Computed values

Si(100)-(2×1), with one Cl on each dimer atom, etch step (*O)(*Si)(*SiCl)SiCl + HCl(g) → (*O)(*SiCl)SiCl2 + *SiH (HCl breaking the Si-Si back bond; O inserted in one of its back bonds), 1.18 nm² cell / r2SCAN+rVV10 / zero-point vibrational energy (ZPVE) correction to the barrier height from the adsorbed state: -0.07 eV / vibrational zero-point correction to the saddle-point energy relative to the infinitely separated reactants: -0.05 eV / zero-point contribution to the adsorption energy of the reactant: 0.02 eV / ΔZPE_rxn (separated reactants → product): 0.07 eV
SiO2 (amorphous, OH coverage 4.1 nm⁻²), reaction O-H* + SiH2(NHtBu)2 → O-SiH(NHtBu)2* + H2 (first ligand exchange), 1.45 nm² cell / r2SCAN+rVV10 (remark: one patch of a glass that a learned potential made) / ZPE contribution to Ea (from the adsorbed state): -0.09 eV / ΔE_ZPE of the TS, referenced to infinitely separated reactants: -0.06 eV / zero-point vibrational energy (ZPVE) correction to the adsorption energy prior to reaction: 0.03 eV / ΔE_ZPE of reaction, separated products minus separated reactants: -0.20 eV
fluorinated α-Al2O3(0001), with 15.3 bridging F per nm², etch step *AlF3 + *O + HF(g) + HF(g) → *AlF3-F + *O-H + HF(g) (HF splitting its H-F bond over AlF3 and O, with a second HF as the proton's relay), 1.37 nm² cell / r2SCAN+rVV10 / ΔE_ZPE for the barrier measured from the adsorbed state: -0.08 eV / change in zero-point energy from the separated reactants to the transition state: 0.06 eV / ZPE correction to the co-adsorption energy of the two molecules in the pre-reaction state: 0.14 eV
bare (100) surface of MgO, etch step SF4(g) → F (on 1 Mg) + SF3 (on 2 Mg and 1 O) (SF4 breaking its S-F bond), 1.41 nm² cell / r2SCAN+rVV10 (remark: the path starts from an adduct; the saddle covers only a later part of the step) / zero-point vibrational energy (ZPVE) correction to the barrier height from the adsorbed state: 0.00 eV
clean Sb-terminated Si(001)-(2×1), reaction Si (adatom) + Sb (top layer) → Si (top layer) + Sb (adatom) (an adatom's exchange into the top layer), 2.36 nm² cell / r2SCAN+rVV10 / zero-point energy correction to the activation energy: -0.01 eV / ZPE contribution to the reaction energy ΔE: 0.02 eV
clean (111) surface of Ir, reaction SiH2Cl* → SiH2* + Cl* (further dissociation; following SiH2Cl2 → SiH2Cl* + Cl*; the grafted Si is bonded to two Ir of the surface), 1.02 nm² cell / r2SCAN+rVV10 (remark: a ligand had already left the adsorbed group, unlike in the equation; the starting fragment isn't quite the equation's) / zero-point energy correction to the activation energy: -0.02 eV / ZPE contribution to the reaction energy ΔE: -0.01 eV
otherwise H-covered Ge(001)-2×1 at ε∥ = −1.5%, reaction Cl* + H* → HCl(g) (recombinative desorption) at the two atoms of one dimer (Ge-Cl and Ge-H), 2.48 nm² cell / r2SCAN+rVV10 / zero-point energy correction to the activation energy: -0.05 eV / ΔZPE of reaction (to separated products): -0.06 eV
hydroxylated monoclinic HfO2(-111), with 2.3 terminal OH and 2.3 bridging OH per nm², reaction O-H* + (O)2Hf(NEtMe)2* → (O)3Hf(NEtMe)* + HNEtMe (later ligand exchange; following O-H* + Hf(NEtMe)4 → O-Hf(NEtMe)3* + HNEtMe and then O-H* + O-Hf(NEtMe)3* → (O)2Hf(NEtMe)2* + HNEtMe; the grafted Hf is bonded to three O of the surface), 1.31 nm² cell / r2SCAN+rVV10 / zero-point energy correction to the activation energy: -0.09 eV / ΔZPE of reaction (to separated products): 0.02 eV
β-Si3N4(0001) with 6.0 NH2 and 6.0 NH per nm², etch step (*N)2(*NH)Si(OH) + H2O(g) → (*N)2Si(OH)2···*NH2 (H2O adding across the Si-N back bond (to *NH)), 1.50 nm² cell / r2SCAN+rVV10 / zero-point vibrational energy (ZPVE) correction to the barrier height from the adsorbed state: -0.04 eV / vibrational zero-point correction to the saddle-point energy relative to the infinitely separated reactants: 0.05 eV / zero-point contribution to the adsorption energy of the reactant: 0.08 eV / ΔZPE_rxn (separated reactants → product): 0.16 eV
Ru(0001) with 8.9×10¹⁴ cm⁻² F adsorbed on the terrace, etch step *RuF3 + *F → RuF4(g) (the Ru is an adatom, and takes F from the terrace), 1.01 nm² cell / r2SCAN+rVV10 / ΔE_ZPE for the forward barrier, taken from the beginning of the path: -0.01 eV
stepped 4H-SiC(0001) surface with bilayer steps, H-terminated except at the reaction site, reaction SiH3* + H* → SiH2* + H2(g) (elimination from an adsorbed fragment; the group's H leaves with the other site's H, and its Si atom bonds to that site) at an atom of a step's edge and the lower terrace's nearest (C-SiH3 and Si-H), 2.62 nm² cell / r2SCAN+rVV10 / ZPVE correction to the barrier height, referenced to the path's starting point: -0.10 eV / ΔZPE of reaction (to separated products): -0.19 eV
amorphous InGaZnO4 surface bearing 6.9 OH groups per nm², reaction O-H* + O-AlCl2* → (O)2AlCl* + HCl (later ligand exchange; following O-H* + AlCl3 → O-AlCl2* + HCl; the grafted Al is bonded to one O and one OH of the surface), 1.16 nm² cell / r2SCAN+rVV10 (remark: one patch of a glass that a learned potential made; the saddle covers only part of the step) / zero-point energy correction to the activation energy: -0.01 eV
H-terminated Si(001)-(2×1) except at the reaction site, reaction SiH3CH3(g) → SiH3* + CH3* (dissociative adsorption) at neighbouring atoms of two dimers in one row (bare Ge and bare Ge), 2.36 nm² cell / r2SCAN+rVV10 / ZPE(TS) − ZPE(adsorbed state): -0.02 eV / ZPE contribution to the saddle-point energy relative to the separated reactants: 0.00 eV / ZPE contribution to the adsorption energy of the precursor state before reaction: 0.02 eV / change in zero-point energy from the separated reactants to the product: 0.03 eV
surface-fluorinated β-Ga2O3(010), 11.6 F nm⁻², ligand transfer F* + Si(CH3)4 → CH3* + SiF(CH3)3, which hands CH3 to a top Ga atom (originally bonded to 3 F and 2 O), 1.37 nm² cell / r2SCAN+rVV10 (remark: the surface is metastable, as it has a lower form) / ΔE_ZPE for the barrier measured from the adsorbed state: -0.02 eV / change in zero-point energy from the separated reactants to the transition state: 0.00 eV / zero-point energy contribution to the adsorption energy prior to reaction: 0.02 eV
bare Cu2O(111) surface, reaction SiMe3(NMe2) → SiMe3* + NMe2* (dissociative adsorption), 1.24 nm² cell / r2SCAN+rVV10 (remark: the reference surface relaxed to a lower form) / ZPE(TS) − ZPE(adsorbed state): -0.03 eV / ZPE contribution to the saddle-point energy relative to the separated reactants: -0.03 eV / ZPE contribution to the adsorption energy of the precursor state before reaction: -0.01 eV / change in zero-point energy from the separated reactants to the product: -0.02 eV
Ge(001)-2×1:H with one P substituent at the partner site of the first atom's dimer, reaction H* + H* → H2(g) (recombinative desorption) at neighbouring atoms of two dimers in one row (Ge-H and Ge-H), no H on P, 2.56 nm² cell / r2SCAN+rVV10 / zero-point energy correction to the activation energy: -0.09 eV / ΔZPE of reaction (to separated products): -0.14 eV
bare WC(0001), ending in W, etch step CH3F(g) → CH2 (on 3 W) + F (on 1 W) + H (on 3 W) (CH3F breaking its C-F bond), 0.88 nm² cell / r2SCAN+rVV10 (remark: the saddle may be that of another motion) / ΔE_ZPE for the barrier measured from the adsorbed state: -0.17 eV / change in zero-point energy from the separated reactants to the transition state: -0.14 eV
α-AlF3(01-12) at its fivefold site, ligand transfer F* + SiCl4 → Cl* + SiFCl3, which hands Cl to a top Al atom (originally bonded to 5 F), 1.92 nm² cell / r2SCAN+rVV10 / ΔE_ZPE for the barrier measured from the adsorbed state: 0.00 eV / change in zero-point energy from the separated reactants to the transition state: 0.02 eV / zero-point energy contribution to the adsorption energy prior to reaction: 0.02 eV
RuAl(110) with 9.0 F per nm² on its terrace, etch step *AlF + *F → AlF2(g) (the Al is an adatom, and takes F from the terrace), 1.00 nm² cell / r2SCAN+rVV10 (remark: r2SCAN+rVV10's magnetism here may be an artefact) / ΔE_ZPE for the forward barrier, taken from the beginning of the path: -0.01 eV
W(110) with 5.3×10¹⁴ cm⁻² Cl adsorbed on the terrace, etch step *WOCl3 + *Cl → WOCl4(g) (the W is an adatom, and takes Cl from the terrace), 1.13 nm² cell / r2SCAN+rVV10 / ZPE correction to the activation energy: -0.01 eV / ΔZPE of reaction with the products at infinite separation: -0.02 eV
InP(001)-(2×2), H-covered, reaction Ga(CH3)3(g) + H* → Ga(CH3)2* + CH4(g) (exchange with a surface group; the molecule's C atom bonds to the surface group's H atom, and the rest of the molecule stays on the surface) at a surface P atom, one H on each dimer, 1.39 nm² cell / r2SCAN+rVV10 / ZPE(TS) − ZPE(adsorbed state): -0.06 eV / ZPE contribution to the saddle-point energy relative to the separated reactants: -0.02 eV / ZPE contribution to the adsorption energy of the precursor state before reaction: 0.04 eV / ZPE contribution to the overall reaction energy, with reactants and products both at infinite separation: 0.06 eV
bare Si0.75Ge0.25(001)-2×1 surface, epitaxially strained to silicon (−1.0%), reaction SiH3CH3(g) → SiH2CH3* + H* (dissociative adsorption) at the two atoms of one dimer (bare Ge and bare Ge), 2.36 nm² cell / r2SCAN+rVV10 (remark: one random arrangement of the alloy) / ZPE(TS) − ZPE(adsorbed state): -0.04 eV / ZPE contribution to the saddle-point energy relative to the separated reactants: -0.02 eV / ZPE contribution to the adsorption energy of the precursor state before reaction: 0.02 eV / change in zero-point energy from the separated reactants to the product: 0.03 eV